Simulation summary

| crystal | space group | method | formation energy [eV per atom] |
|---|---|---|---|
| Ru2 Ta1 | Cmmm, #65 | r²SCAN | -0.27 |
| RbIrF6 | R-3m | r²SCAN | -2.15 |
| Sc4CuC2Sb | P-6m2 | r²SCAN | -0.60 |
| O6 Sn1 Sr2 Zr1 | P21/c, #14 | r²SCAN | -3.05 |